Computed values

[DFT-PBEsol] MgSbF5 [P-1], on the lattice of MgAuF5: average nearest-neighbor distance at the 4-coordinate Sb site = 2.119 angstrom